At the HSE06 level, a slab model of the (010) surface of VNi2Ge (about 8 Å thick (on the ordered crystal's own axes)) shows a computed band gap of 0.00 eV.

According to GGA-PBEsol, the (100) facet of CaZn3Ge2 (space group C2/m) (21.5 Å film) has a computed band gap of 0.00 eV.

According to rVV10, NbW4S5Se5 (space group Cm) has a computed band gap of 0.00 eV.

At the MS0 level, the (11-20) facet of KZrTe2 (space group R3m) (8.1 Å film) shows a computed band gap of 0.00 eV.

At the HSE06 level, a slab model of the (110) surface of Nb5Pd4As4 (about 7 Å thick, with Au for the outermost Pd) shows a computed band gap of 0.00 eV.

At the HSE06 level, the (11-20) facet of RbScGeCl6 (space group P312) (13.3 Å film) shows a computed band gap of 4.45 eV.

According to HSE06, the (100) facet of Nb2PdSi2 (space group P4/mbm) (15.9 Å film) has a computed band gap of 0.00 eV.

According to WC, Au3Cu2In (space group Cmmm) has a computed band gap of 0.00 eV.